LAK gives GaIr5Mg2B2 (P4/mbm) (r2SCAN structure) an areal ballistic conductance for transport normal to the (001) plane of 0.536 ×10¹⁵ S/m², an areal ballistic conductance for transport normal to the (100) plane of 0.365 ×10¹⁵ S/m², an areal ballistic conductance for transport normal to the (110) plane of 0.339 ×10¹⁵ S/m², an areal ballistic conductance for transport normal to the (101) plane of 0.528 ×10¹⁵ S/m² and an areal ballistic conductance for transport normal to the (111) plane of 0.520 ×10¹⁵ S/m². harmonic transition-state theory on optB88-vdW//rev-vdW-DF2 predicts that BHBr* → BH* + Br* on Mo(110) (remark: the same calculation in rev-vdW-DF2 missed its lab check on barriers) has a log10 of the forward rate constant in s⁻¹ at 200 °C of 11.2, a log10 of the forward rate constant in s⁻¹ at 300 °C of 11.4, a log10 of the forward rate constant in s⁻¹ at 400 °C of 11.5 and a log10 of the backward rate constant in site⁻¹ s⁻¹ at 300 °C and unit coverages of 3.5.